DFT results

| Formula | Space group | Case | Theory | Remark | Result |
|---|---|---|---|---|---|
| WPt3CuAg | I4/mmm | - | OFR2 | - | electronic density of states near the Fermi level (within about 0.4 eV) 0.640 states/eV per atom |
| Al1 B1 Ga1 Sb3 | #8 | - | r2SCAN | - | mean separation ⟨d⟩ between gallium and its 4 closest neighbors 2.606 Å |
| BaH2At | Cm | Te substituting for At (22-fold site), 1 in 8 | r2SCAN | doubtful | substitutional energy 2.16 eV |
| HfTi3Pd2 | P4mm | neutral Pd vacancy (8-fold site), 24-atom cell, from the pure elements | PBEsol | - | defect formation energy 2.54 eV |
| B1 H4 Na1(110) slab | #137 | 9.0 Å film | GW (G0W0 from r²SCAN) | doubtful | calculated min. direct gap 9.681 eV |
| Au5In2Sb2 | P-3m1 | (11-20) surface, 8.2 Å film | r2SCAN | doubtful: the cells may differ in a second way, such as a distortion that only some of them made, so their differences needn't come from the stated change | work function Φ 4.32 eV |
| Ge5Si11 | Cm | B substituting for Si (site 11 of 11), 1 in 22 | SevenNet-0 (machine-learned potential) | - | substitutional energy 0.69 eV |
| In4 Sn1(101) slab | #125 | 9.2 Å film | PBEsol | - | work function Φ 4.02 eV |
| MnPt2Sn4 | R-3m | - | PBEsol | - | polycrystalline transverse sound velocity 1.958 km/s; Debye characteristic temperature from elastic data 237.1 K |
| PbCd7S8 | Amm2 | neutral Cd vacancy (site 3 of 4), 32-atom cell, from the pure elements | PBEsol+D3(BJ) | doubtful: it includes the strain energy of another functional's geometry | defect formation energy 2.87 eV |
| As2 Hf1 Ti2 Zr1 | #63 | - | r2SCAN | - | density 8.166 g/cm³; average nearest-neighbor distance 2.703 Å; lattice parameter a 5.322 Å; cell parameter along the b axis 14.80 Å; unit-cell parameter c 5.322 Å; mean separation ⟨d⟩ between zirconium and its 5 closest neighbors 2.774 Å |
| Co1 Fe2 Mn1 Ni6 Pd6 | #107 | - | LDA | doubtful: it includes the strain energy of another functional's geometry | heat of formation 0.03 eV atom⁻¹ |
| Co1 Cr1 Rh2 | #139 | neutral Rh on the Cr site, 32-atom cell | r2SCAN | - | electronic density of states near the Fermi level (within about 0.4 eV) 1.053 states/eV per atom; spin polarization ratio near the Fermi energy 3.61 %; M_tot per cell 37.52 μ_B; largest atomic spin magnetic moment 2.759 μ_B |
| Ag2 La1 Zn1 | - | (11-20)-oriented film, about 11 Å thick (on the ordered crystal's own axes), with Au for the outermost Ag | HSE06 | - | work function Φ 3.56 eV |
| rock-salt YSe | - | - | AM05 | - | electronic density of states near the Fermi level (within about 0.4 eV) 0.472 states/eV per atom |
| C1 N1 Ta4 | #12 | - | r²SCAN+SOC | - | electronic density of states near the Fermi level (within about 0.4 eV) 0.368 states/eV per atom |